Simulation summary

- monoclinic HfO$_{2}$, space group P21/c, with Y on 6.25% and Ta on 6.25% of cation sites, on a (001) polar-phase template at +2% epitaxial strain, in its own energetically favored orientation, one Hf$_{28}$Y$_{2}$Ta$_{2}$O$_{64}$ quasirandom configuration: LDA (remark: not checked against measurements) energy relative to the polar orthorhombic Pca2_1 film -75.0 meV per formula unit
- Al-doped tetragonal (P42/nmc) ZrO$_{2}$ with Al on 12.5% of cation sites and compensating vacancies on 3.12% of O sites, on a (111) polar-phase template at +2% epitaxial strain, in its own energetically favored orientation, one Zr$_{28}$Al$_{4}$O$_{62}$ quasirandom configuration: PBEsol (remark: the same calculation in r2SCAN+rVV10 missed its lab check; the polar phase is strongly distorted; the tetragonal cell is distorted, and is tetragonal only on average) energy relative to the polar orthorhombic Pca2_1 film -16.8 meV per formula unit
- Pca2₁ HfO$_{2}$ with 6.25% Ca on cation sites, compensated by vacancies on 3.12% of O sites, on a (111) polar-phase template at -2% epitaxial strain, in its own energetically favored orientation, one Hf$_{30}$Ca$_{2}$O$_{62}$ quasirandom configuration: r2SCAN (remark: not checked against measurements) energy relative to the polar orthorhombic Pca2_1 film 0.0 meV per formula unit
- Ga:Hf$_{0.5}$Zr$_{0.5}$O$_{2}$ in the antipolar Pbca phase, 12.5 cation% Ga, with compensating V_O on 3.12% of O sites, on a (111) polar-phase template at 0% epitaxial strain, in its own energetically favored orientation, one Hf$_{14}$Zr$_{14}$Ga$_{4}$O$_{62}$ quasirandom configuration: r2SCAN (remark: not checked against measurements) energy relative to the polar orthorhombic Pca2_1 film 28.6 meV per formula unit
- polar orthorhombic (Pca21) ZrO2 with Sc on 12.5% of the cation sites and compensating vacancies on 3.12% of the O sites, clamped to the polar phase's (001) plane at -2% biaxial strain, in its own lowest orientation, one quasi-random Zr28Sc4O62 cell: HSE06 on r2SCAN+rVV10 geometries (remark: not checked against measurements; the polar phase is strongly distorted) energy relative to the polar orthorhombic Pca2_1 film -23.0 meV per formula unit
- vacancy-compensated N-doped ZrO$_{2}$ in the antipolar Pbca phase (anion sites 3.12% N, O sites 1.56% vacant), epitaxially matched to polar-phase (111) at +2% in-plane biaxial strain, oriented to minimize its own energy, Zr$_{32}$O$_{61}$N$_{2}$ cell: r2SCAN (remark: not checked against measurements) energy relative to the polar orthorhombic Pca2_1 film 0.7 meV per formula unit
- monoclinic HfO$_{2}$, space group P21/c, with Y on 6.25% and Nb on 6.25% of cation sites, on a (001) polar-phase template at +2% epitaxial strain, in its own energetically favored orientation, one Hf$_{28}$Y$_{2}$Nb$_{2}$O$_{64}$ quasirandom configuration: HSE06 on r2SCAN+rVV10 geometries (remark: not checked against measurements) energy relative to the polar orthorhombic Pca2_1 film -86.7 meV per formula unit
- tetragonal (P42/nmc) ZrO2 with La on 6.25% of the cation sites and compensating vacancies on 1.56% of the O sites, clamped to the polar phase's (111) plane at 0% biaxial strain, in its own lowest orientation, one quasi-random Zr30La2O63 cell: LDA (remark: the same calculation in r2SCAN+rVV10 missed its lab check) energy relative to the polar orthorhombic Pca2_1 film -12.6 meV per formula unit
- Sc-doped monoclinic HfO$_{2}$ (P21/c) with Sc on 6.25% of cation sites and charge-compensating vacancies on 1.56% of O sites, on a (001) polar-phase template at +3% epitaxial strain, in its own energetically favored orientation, one Hf$_{30}$Sc$_{2}$O$_{63}$ quasirandom configuration: r2SCAN+rVV10 (remark: not checked against measurements) energy relative to the polar orthorhombic Pca2_1 film -112.5 meV per formula unit
- Ba-doped monoclinic HfO$_{2}$ (P21/c) with Ba on 6.25% of cation sites and charge-compensating vacancies on 3.12% of O sites, on a (111) polar-phase template at 0% epitaxial strain, in its own energetically favored orientation, one Hf$_{30}$Ba$_{2}$O$_{62}$ quasirandom configuration: HSE06 on r2SCAN+rVV10 geometries (remark: not checked against measurements; the monoclinic phase is strongly distorted) energy relative to the polar orthorhombic Pca2_1 film -7.8 meV per formula unit
- antipolar orthorhombic (Pbca) HfO2 with Nd on 6.25% of the cation sites and compensating vacancies on 1.56% of the O sites, clamped to the polar phase's (001) plane at 0% biaxial strain, in its own lowest orientation, one quasi-random Hf30Nd2O63 cell: LDA (remark: not checked against measurements) energy relative to the polar orthorhombic Pca2_1 film -10.5 meV per formula unit
- antipolar Pbca phase of ZrO$_{2}$ with uncompensated oxygen vacancies at 3.12% of the oxygen sites, epitaxially matched to polar-phase (111) at +2% in-plane biaxial strain, oriented to minimize its own energy, Zr$_{32}$O$_{62}$ cell: r2SCAN (remark: not checked against measurements) energy relative to the polar orthorhombic Pca2_1 film 1.0 meV per formula unit